| formula | space group | case | method | remark | result |
|---|---|---|---|---|---|
| isolated Cu adatom at the B-type step (triangular microfacet) on Rh(111) | - | - | transition-state theory on RPBE with PBEsol's prefactor | the same calculation in r2SCAN+rVV10 missed its lab check on barriers; the prefactor is assumed, and may be tenfold off | rate per path of descending the step by exchange (25 °C) 18 s⁻¹; rate per path of descending the step by exchange (100 °C) 2900 s⁻¹; rate per path of descending the step by exchange (250 °C) 990000 s⁻¹; rate per path of descending the step by exchange (400 °C) 2.5e+07 s⁻¹ |
| gas-phase dissociation TeMeCl → TeCl + CH3 | - | - | PBE0-D3(BJ)//ωB97X-D3(BJ) | not checked against measurements | bond dissociation energy at 0 K 2.22 eV |
| electron-impact fragmentation of MoF2(NH2) gas into the positive ion MoF2⁺ and the negative ion NH2⁻ | - | - | r2SCAN-D4//ωB97X-D3(BJ) | not checked against measurements | thermochemical threshold energy at 0 K 12.02 eV |
| the reaction N2H4* → 2 NH2* on Ni(111) | - | - | optB88-vdW//rev-vdW-DF2 | the same calculation in rev-vdW-DF2 missed its lab check | activation barrier from the adsorbed reactant 0.48 eV; energy of the transition state relative to the gas-phase reactant -0.80 eV |
| Si(OEt)4 adsorbed on bare InP(110) | - | molecular adsorption, coverage 0.68 nm⁻² | ωB97M-V//r2SCAN+rVV10 | the same calculation in r2SCAN+rVV10 missed its lab check | adsorption energy (negative if bound) -1.66 eV |
| the gas-phase dissociative ionization e⁻ + Ru(MeCp)(dmpd) → Ru(MeCp)⁺ + dmpd + 2 e⁻ | - | dmpd: 2,4-dimethylpentadienyl | ωB97M-V//ωB97X-D3(BJ) | not checked against measurements | thermochemical threshold energy at 0 K 10.68 eV |
| dissociation of SiHCl3* into SiHCl2* and Cl* on Si-terminated hexagonal MoSi2(10-11) | - | - | RPBE//rev-vdW-DF2 | not checked against measurements | reaction energy (each species adsorbed separately) -0.23 eV |
| Sc-substituted polar orthorhombic ZrO2 with Sc on 6.25% of cation sites and 1.56% of the O sites vacant to compensate it | - | (001) film, εxx = εyy = 0%, single SQS cell (Zr30Sc2O63) | PBEsol | not checked against measurements | lattice constant a 5.246 Å; lattice constant b 5.050 Å; lattice constant c 5.081 Å |
| Si | - | selenium–oxygen defect pair (Se_Si–O_i), charge +1, Cs symmetry, local vibrational mode: the highest of 2, an asymmetric Si-O-Si stretch | r2SCAN | - | harmonic wavenumber 1113 cm-1; harmonic wavenumber (64-site cell, one k-point) 1126 cm-1; harmonic wavenumber (¹⁸O in place of ¹⁶O at the defect's O) 1063 cm-1 |
| reaction SiH* → H* + Si* on Si-terminated MnP-type RhSi(011) (axes b < a < c) | - | - | r2SCAN+rVV10//rev-vdW-DF2 | the same calculation in rev-vdW-DF2 missed its lab check | activation barrier from the adsorbed reactant 0.38 eV |
| second transition state in the aqueous cleavage of the Si-O bond of Si(OH)2-O in the ring Si(OH)2O(SiH2O)4 (a cluster model of SiO2) by OH⁻ | - | 3 further explicit waters, etchant at 1 mol/L, associative path; at this point: Si-O breaks | B3LYP-D4/C-PCM | - | Si-O distance (bond to the leaving group) 2.336 Å; magnitude of the imaginary frequency 204 cm-1 |
| the gas-phase dissociation SiCl3(NH2) → SiCl3 + NH2 | - | - | CCSD(T)//ωB97X-D3(BJ) | not checked against measurements | bond dissociation energy at 0 K 4.71 eV |
| MnP-type IrSi | Pnma | - | RPBE | has imaginary modes | change in relaxed volume from rev-vdW-DF2's 1.7 % |
| reduced-density amorphous InGaZnO4 (ρ = 5.24 g cm⁻³) | - | O atom (of a hydroxyl; neighbours Ga at 1.88 Å (which has 4 O), In at 2.15 Å (5 O); H at 0.966 Å; 0.97 Å from the defect) at interstitial H (charge +1; as a hydroxyl; nearest metals Ga at 2.4 Å, In at 2.6 Å, Zn at 3.2 Å, Zn at 3.4 Å and Ga at 3.8 Å) | r2SCAN ΔSCF | a learned potential made the glass; the structure isn't a minimum in HSE06; without the cell's charged background, about 0.2 eV higher per unit of positive charge | core-level O 1s binding-energy shift (relative to its element's mean in the defect-free film) 2.02 eV |
| slab model of the orthorhombic Pca21 ZrO2 (001) surface (free-standing, 6 cation layers) | - | c as the polar axis, each termination takes up 4 H2O per cell of area 27 Å², terminations named for their as-cleaved polarity | LDA on r2SCAN+rVV10 geometries | the same calculation in r2SCAN+rVV10 missed its lab check; the film left that phase as it relaxed, and what it became depends on the search; rough, as the bare film leaves this phase | energy change from the bare film (per H2O taken up, negative if favorable) -1.560 eV |
| amorphous oxide with a metal composition of In:Ga:Zn = 5:1:3 | - | O atom (bonded to 1 In, 1 Ga and 1 Zn at 1.81 to 2.17 Å), defect-free quenched configuration #1 | r2SCAN | such values missed their lab check; a learned potential made the glass | quadrupole coupling C_Q of ¹⁷O 4.11 MHz; field-gradient asymmetry η 0.25 |
| initially bare Ir(111), after adsorbing 3.9 H per nm² | - | removal of one surface atom as IrH(g), 0.76 nm² cell | RPBE//r2SCAN+rVV10 | not checked against measurements; an upper bound | removal energy (at the easiest site found, with any ligands taken from the surface) 7.36 eV |
| Mg-substituted polar orthorhombic Hf0.5Zr0.5O2 with Mg on 6.25% of cation sites and 3.12% of the O sites vacant to compensate it | - | unstressed, one Hf15Zr15Mg2O62 SQS, uniform polarization inversion, SA-type oxygen displacement across the cation planes, Pbcm structure on the path | r2SCAN | not checked against measurements | switching barrier 166.5 meV per formula unit; energy of the reversed state relative to the start, with the dopants left in place 18.8 meV per formula unit; spontaneous polarization (half the charge switched along c) 70.0 μC/cm² |
| hcp Ru asymmetric 22° GB (10 -9 -1 7)/(5 -11 6 7) with interstitial O | - | number 40 of 136 candidate sites, most stable first, ranked by a machine-learned force field, solute areal density 0.84 nm⁻² | PBEsol + Landauer transport | the same calculation in r2SCAN missed its lab check on pure metals' clean boundaries | specific resistance added to the clean boundary's 0.023 fΩ m²; specific resistance 0.691 fΩ m²; mean electron reflection probability (incident from the (10 -9 -1 7) grain) 51.6 %; mean electron reflection probability (incident from the (5 -11 6 7) grain) 52.8 %; Landauer conductance per area 0.7556 ×10¹⁵ S/m² |
| zincblende Si0.5Ge0.5 | - | fluorine–oxygen defect pair (F_i–O_i), an ordered alloy, charge -1, Cs symmetry, local vibrational mode: the 5th highest of 7 found about its light atoms, in a phonon gap | r2SCAN | its lab check passed, but had no case like this; the defect has a further local mode, which wasn't calculated | isotope shift of the harmonic wavenumber (³⁰Si in place of ²⁸Si at a Si 1.63 Å from the defect's O) -3.2 cm-1 |
| α-cristobalite SiO2(101) at a hydroxyl coverage of 4.9 nm⁻² (one OH per silanol Si) | - | reaction O-GaMe2* + H → O-GaMe(CH2)* + H2 (hydrogen abstraction by a radical; following O-H* + GaMe3 → O-GaMe2* + CH4; the grafted Ga is bonded to one O and one OH of the surface), calculated in a cell of 1.63 square nanometers | HSE06-D3(BJ)//r2SCAN+rVV10 | not checked against measurements | activation barrier (from the adsorbed state) 0.35 eV; transition-state energy (relative to the separated reactants) 0.35 eV; reverse barrier (from an intermediate) 0.41 eV; overall barrier (largest rise from any state to a later one, desorption included) 0.35 eV |
| clean (100)-oriented TiN surface | - | reaction MoCp2H2 → MoH2(C5H5)* + C5H5* (MoCp2H2 = bis(cyclopentadienyl)dihydridomolybdenum) at a full inhibitor layer of bis(dimethylamino)dimethylsilane (bound by SiMe2(NMe2)2 → SiC4H12N* + C2H6N*; 1.1 per nm²), less one molecule per cell,, cell footprint 1.78 nm² | rev-vdW-DF2//r2SCAN+rVV10 | not checked against measurements | reaction energy (from the separated reactants to the adsorbed products) -1.92 eV |
| Ni(CH2CHCH2)2* + H* → Ni(CH2CHCH2)* + CH3CHCH2* over the Ni-terminated δ-Ni2Si (100) surface (cell axes b < a < c) | - | - | rev-vdW-DF2 | this method missed its lab check; the barrier may be far too high, as the path may not begin at the reactant's lowest pose | activation barrier from the separately adsorbed reactants 0.62 eV |
| amorphous In-Ga mixed oxide with a molar In-to-Ga ratio of 1:5 | - | In atom (bonded to 5 O; to 6 O without the defect; 2.52 Å from the defect) at interstitial H (charge -1; as a hydroxyl; nearest metals Ga at 2.4 Å, Ga at 2.4 Å, In at 2.5 Å, In at 2.6 Å and Ga at 3.0 Å) | r2SCAN | such values missed their lab check, which had only other elements; a learned potential made the glass; metals trap two of the electrons, and in HSE06 such forms are almost never as stable as charge +1 | quadrupole coupling C_Q of ¹¹⁵In -263 MHz; field-gradient asymmetry η 0.53 |
| (110) surface of molybdenum with a 2×1 superstructure of oxygen in threefold hollows at half-monolayer coverage | - | C atom (bonded to H, 2 C and Zr; one of 5 alike) of intact adsorbed ZrCp(NMe2)3, 0.89 nm⁻² coverage | RPBE ΔSCF on r2SCAN+rVV10 geometries | not checked against measurements; at best metastable, as a reacted form is lower; a charge-transfer final state, so the main line may lie higher | core-level C 1s binding-energy shift (relative to C bonded to H, 2 C and Zr in gaseous ZrCp(NMe2)3, after adding the adsorbate-free surface's work function) -0.02 eV |
| the gas-phase dissociation BMe2F⁺ → BMe2 + F⁺ | - | - | ωB97M-V//ωB97X-D3(BJ) | not checked against measurements | dissociation energy at 0 K 14.41 eV |
| HfF4 adsorbed on amorphous Si2N2O with 1.7 NH2, 3.4 OH and 3.4 NH per nm² | - | coverage 0.85 per nm², intact | r2SCAN+rVV10 | one small patch, and a learned potential made the glass; the surface is metastable, as it has a lower form | deformation energy of the surface 0.78 eV; deformation energy of the adsorbate 0.62 eV; interaction energy of the deformed adsorbate and surface -3.31 eV; nonlocal dispersion term of the adsorption energy -0.27 eV; zero-point energy change on adsorption 0.02 eV; highest harmonic wavenumber of the adsorbate 656 cm-1 |
| hydroxylated monoclinic HfO2 (-111) facet with 2.3 terminal OH and 2.3 μ-OH groups per nm² | - | surface Hf atom (bonded to 6 O, and to S of the adsorbate; 1.8 Å below the adsorbate-free surface's top heavy atom) beside intact adsorbed HexSH, 0.76 nm⁻² coverage | r2SCAN on r2SCAN+rVV10 geometries | - | Bader charge of Hf (ground state) 2.62 e; Bader charge of Hf (with the core hole, counting its charge) 2.73 e |
| α-PbO2-type TiO2 with 6 Ge substituted for Ti per 8 formula units | - | one quasi-random cell, stress-free, space group Pc | r2SCAN+rVV10 | not checked against measurements; the α-PbO2-type cell's phonons weren't tested | shortest lattice constant 4.386 Å; middle lattice constant 4.798 Å; longest lattice constant 5.348 Å; volume per formula unit 28.13 Å³; largest displacement from an ideal site 0.11 Å |
| am-Ga2O3 | - | Ga atom (bonded to 5 O; 2.33 Å from the defect) at interstitial H (charge -1; as a hydroxyl; nearest metals Ga at 2.3 Å, Ga at 2.5 Å, Ga at 2.6 Å, Ga at 2.9 Å and Ga at 3.2 Å) | LAK on r2SCAN geometries | such values missed their lab check; a learned potential made the glass; metals trap two of the electrons, and in HSE06 such forms are almost never as stable as charge +1; includes a lasting rearrangement of the glass | quadrupole coupling C_Q of ⁷¹Ga 14.0 MHz |
| 8-formula-unit anatase TiO2 cell containing 1 substitutional Sr_Ti and 2 interstitial H_i | - | most stable configuration found, fully relaxed cell | PBEsol | the same calculation in r2SCAN+rVV10 missed its lab check; the rutile cell is partly reconstructed; these methods wrongly put other TiO2 phases below rutile | energy relative to the rutile phase -86.4 meV per formula unit |
| gas-phase encounter complex of MoOCl4 and Si(NH2)(OSiH3)3 leading to MoO(NH2)Cl3 and SiCl(OSiH3)3 | - | singlet; second reactant: a molecular model of an amino group on oxide; surface modeled: silicon oxynitride | ωB97M-V//ωB97X-D3(BJ) | not checked against measurements | enthalpy at 298 K relative to the separated reactants -83.1 kJ/mol |